First-principles data

r2SCAN run on amorphous multicomponent oxide with In, Ga and Zn cations in a mole ratio of 1:4:1, 12 Zn atoms, quenched sample no. 6, free of defects (remark: not checked against measurements; a learned potential made the glass) finished: standard deviation of per-atom Zn 1s binding-energy shifts in the initial-state approximation = 0.26 eV, lowest Zn 1s binding energy relative to the mean over Zn atoms (initial state) = -0.52 eV, highest initial-state Zn 1s core-level shift (CLS) with respect to the atoms' mean binding energy = 0.55 eV